At the PBEsol on HSE06 geometries level, the Si-C pair (Si(Zr)–C(O)) in m-zirconium dioxide (charge +3, spin 1/2, on the O site with 3 Zr at a mean 2.09 Å, about C1 symmetry, nucleus: Zr with 7 O at 2.03 to 2.35 Å, 3.37 Å from the atom with the most spin) shows a ⁹¹Zr nuclear quadrupole coupling constant (NQCC) of -35.5 MHz and a spin density integrated over the atom's Voronoi cell of 0.013 electrons.